HSE06 on r2SCAN geometries run on interstitial Cu in amorphous ZrO2, charge +1, mean over cells (remark: not checked against measurements; a learned potential made the glass) finished: ΔE‡ for 10 Å migration from the lowest-energy site = 2.19 eV
DFT (r2SCAN) run on interstitial Zn in amorphous InGaZnO4, charge +2, mean over cells (remark: not checked against measurements; a learned potential made the glass; a lower path may be missing) finished: ΔE‡ for 10 Å migration from the lowest-energy site = 1.93 eV
r2SCAN+rVV10 on r2SCAN geometries run on interstitial Rb in amorphous SiO2, charge +1, mean over cells (remark: the same calculation in r2SCAN missed its lab check; a learned potential made the glass) finished: ΔE‡ for 10 Å migration from the lowest-energy site = 1.05 eV
HSE06 on r2SCAN geometries run on interstitial Ni impurity in hydrogenated silicon nitride dielectric (amorphous SiN:H, [H] = 20 at.%), charge +1, mean over cells (remark: not checked against measurements; the glass is a bond-switching model) finished: ΔE‡ for 10 Å migration from the lowest-energy site = 1.49 eV
r2SCAN+rVV10 on r2SCAN geometries run on interstitial Cu in amorphous SrTiO3, charge +2, mean over cells (remark: not checked against measurements; a learned potential made the glass) finished: ΔE‡ for 10 Å migration from the lowest-energy site = 2.12 eV
DD-PBE0 on r2SCAN geometries run on interstitial Ba in amorphous InGaZnO4, charge +2, mean over cells (remark: not checked against measurements; a learned potential made the glass; a lower path may be missing) finished: ΔE‡ for 10 Å migration from the lowest-energy site = 4.26 eV
PBEsol on r2SCAN geometries run on interstitial Na in amorphous Si4O5N2, charge 0, mean over cells (remark: not checked against measurements; a learned potential made the glass; charge or spin leaves the guest in some cells) finished: ΔE‡ for 10 Å migration from the lowest-energy site = 1.34 eV
HSE06 on r2SCAN geometries run on an extra Mg atom in amorphous GeO2, charge +2, mean over cells (remark: not checked against measurements; a learned potential made the glass) finished: ΔE‡ for 10 Å migration from the lowest-energy site = 1.42 eV